Simulation summary

Formula & Space group & System & Method & Remark & Result \\
\hline
V12O29 & C2/m & - & DFT-r2SCAN & - & formation energy -2.5 eV/atom \\
BaHf(PO$_{4}$)$_{2}$ & C2/m, monoclinic & neutral P vacancy (V$_{P}$), P-rich conditions & DFT-r2SCAN & - & defect formation energy (no ionic relaxation) 17.32 eV; net magnetic moment change Δμ 1 μB \\
Pt$_{0.254}$Cu$_{0.746}$ & Fm$\bar{3}$m, cubic & random solid solution & DFT-r2SCAN & - & average first-neighbour Cu–Cu interatomic distance 2.59 Å; mean nearest-neighbor Cu–Pt bond distance 2.62 Å; average first-neighbour Pt–Pt interatomic distance 2.71 Å \\
Ca2NiWO6 & P21/c & (10-1) surface, ending in O over O & r²SCAN+U & - & E$_{SS}$ − E$_{V}$ (filled surface states) 0.38 eV; depth of empty surface states below the conduction band minimum 0.47 eV; scalar surface stress ½ Tr f (positive if tensile) 0.1 N/m \\
Mg6SeS5 & C2/m & (111) surface, ending in Mg2S2 over Mg2SeS & DFT-r2SCAN & - & surface energy 0.8 J m-2 \\
YNi$_{2}$Al$_{3}$ & P6/mmm, hexagonal & (0001) face, terminated by Y$_{2}$Al$_{6}$ over YNi$_{6}$Al$_{3}$ & DFT-r2SCAN & - & work function Φ 4.2 eV \\
Mg$_{3}$Ta$_{6}$O$_{11}$ & P$\bar{3}$m1, trigonal & (01$\bar{1}$1) face, terminated by half a layer of Mg over Ta and, on the other side, terminated by half a layer of Mg over Ta$_{4}$O$_{5}$ & DFT-r2SCAN & - & γ$_{avg}$ 1.86 J m-2; average isotropic surface stress (positive = tensile) 1.2 N/m \\
ordered Hg$_{0.5}$Cd$_{0.5}$Se & I$\bar{4}$2d, tetragonal & (102) face, terminated by HgCdSe$_{2}$ over HgCdSe$_{2}$ & r²SCAN+rVV10 & - & scalar surface stress ½ Tr f (positive if tensile) 0.3 N/m \\
β-gallia & - & vacancy-assisted diffusion of substitutional F on O sites, triply positive & RPA+ on HSE06's orbitals & The guest and the vacancy have formal charges of one sign, so they may repel, and be kept together only by the definition; this method missed its lab check & migration barrier along [0 1 0] 1.35 eV \\
ordered Mg$_{0.25}$Cd$_{0.5}$Zn$_{0.25}$Se & I$\bar{4}$, tetragonal & electron self-trapping & r²SCAN+rVV10 & no self-trapped carrier was found & energy gain of the trapped state over the delocalized state 0.00 eV \\
wurtzite gallium mononitride & - & interstitial Ti diffusion, doubly positive, unpaired electrons: 2 & RPA+ on r²SCAN's orbitals & If the spin changes on the way, to 0 unpaired electrons, the barrier in r2SCAN could be as low as 1.26 eV; If the spin changes on the way, to 0 unpaired electrons, the barrier in HSE06 could be as low as 1.52 eV; this method missed its lab check & migration barrier in the (0 0 1) plane 2.13 eV \\
chalcopyrite CGSe & - & interstitial H atom (H$_{i}$), at the defect's most favorable μ limit & r²SCAN with HSE06 band edges & - & defect formation energy E^f for a mid-gap Fermi level 1.88 eV \\
Fr$_{2}$BeH$_{4}$ & Pnma, orthorhombic & neutral H vacancy (V$_{H}$), Wyckoff position 4c at (0.42, 0.25, 0.6), H-rich limit & DFT-r2SCAN & - & defect formation energy (no ionic relaxation) 1.46 eV; net magnetic moment change Δμ 1 μB \\
Sc$_{2}$(SeO$_{3}$)$_{2}$(SeO$_{4}$) & P2$_{1}$/c, monoclinic & Cl-on-O substitution (Cl$_{O}$), 4e site (0.23, 0.53, 0.48) & r²SCAN with HSE06 band edges & - & free-to-bound emission linewidth at 300 K (electron capture in charge state +1) 0.80 eV \\
hafnium(IV) silicate (HfSiO$_{4}$) & I4$_{1}$/amd, tetragonal & Si vacancy (V$_{Si}$) & DFT-HSE06 & v_Si(+2) can rearrange into a lower defect; the host may rearrange around v_Si(+2); v_Si can rearrange into a lower defect & metastable E(+2/+1) - E$_{VBM}$ 0.54 eV; metastable E$_{CBM}$ - E(+2/+1) 6.70 eV \\
K$_{4}$Ho$_{3}$BiTe$_{8}$ & R$\bar{3}$m, rhombohedral & neutral Ho vacancy (V$_{Ho}$), Ho-rich conditions & r²SCAN+rVV10 & - & E$_{f}$ 7.3 eV \\